Calculated properties

According to r2SCAN+rVV10//rev-vdW-DF2, the reaction PhEt* + O* → cyclo[C(CHCH3)CHCHCHCHCH]* + OH* on Mo(110) (PhEt: ethylbenzene) (remark: the same calculation in rev-vdW-DF2 missed its lab check) has an activation energy relative to the separately adsorbed reactants of 1.23 eV. At the RPBE//rev-vdW-DF2 level, the reaction dmbd* + O* → CH3C(CH)C(CH2)CH3* + OH* on Ru(10-15) (dmbd: 2,3-dimethylbutadiene) shows an activation energy relative to the separately adsorbed reactants of 2.14 eV.